According to PBEsol+U, Zn6HfO8 (Fm-3m) has a lowest zone-center optical phonon frequency (negative if imaginary) of 51.59 1/cm, a relative permittivity ε_r (electronic contribution, averaged over directions) of 4.983, an isotropically averaged refractive index n(λ → ∞) of 2.232 and an extraordinary minus ordinary refractive index of 0.000.
At the r2SCAN meta-GGA level, Zn2GeTe4 (I-42m) shows a harmonic mean of the directional hole effective masses of 0.356 mₑ.
At the r2SCAN meta-GGA level, V2Pd8NiRu (C2/m) (+0.8% uniaxial strain along [010]) shows a cell parameter a of 8.939 Å, a lattice constant b of 8.251 Å, a c lattice constant of 4.655 Å, a crystallographic density D_x of 10.97 g/cm^3, a mean NN distance of 2.664 Å and a shortest bond length from Pd to its first coordination sphere of 2.652 Å.
At the r2SCAN meta-GGA level, In3GaPAs3 (Amm2) shows a volume per atom of 26.3 A^3/atom.